{"compound": "gas-phase reaction SiBr2Cl2 → SiBrCl2 + Br", "method": "optB88-vdW//PBE0-D3(BJ)", "ΔrH(298 K) [kJ/mol]": 352.2}
{"compound": "gas-phase reaction CH3CH2CH2CH3 → 2 C2H5", "method": "CCSD(T)//PBE0-D3(BJ)", "ΔrH(298 K) [kJ/mol]": 366.0}
{"compound": "AlF3 + Si2H6 → Al(SiH3)F2 + SiH3F (silylation, gas phase)", "method": "PBE0-D3(BJ)//ωB97X-D3(BJ)", "remark": "not checked against measurements", "ΔrH(298 K) [kJ/mol]": 36.8}
{"compound": "ligand redistribution MoI4(g) + AlH3(g) → MoHI3(g) + AlH2I(g)", "method": "CCSD(T)//ωB97X-D3(BJ)", "remark": "not checked against measurements", "ΔrH(298 K) [kJ/mol]": -19.1}
{"compound": "gas-phase reaction SiI2 → SiI + I", "method": "CCSD(T)//PBE0-D3(BJ)", "ΔrH(298 K) [kJ/mol]": 266.1}
{"compound": "the gas-phase reaction MoOBr3 + SiH4 → Mo(O)HBr2 + SiH3Br", "method": "ωB97M(2)//PBE0-D3(BJ)", "remark": "not checked against measurements", "ΔH_rxn at 298 K [kJ/mol]": 24.9}
{"compound": "gas-phase reaction B(OMe)3 + HF → BF(OMe)2 + MeOH", "method": "PBE0-D3(BJ)", "remark": "not checked against measurements", "ΔH_rxn at 298 K [kJ/mol]": -11.9, "reaction entropy change at 298 K, 1 bar [J/(mol K)]": 38}
{"compound": "gas-phase ligand exchange ScCp2Cl + AlH3 → ScHCp2 + AlH2Cl", "method": "PW6B95-D3(BJ)//ωB97X-D3(BJ)", "remark": "not checked against measurements", "ΔrH(298 K) [kJ/mol]": 55.7}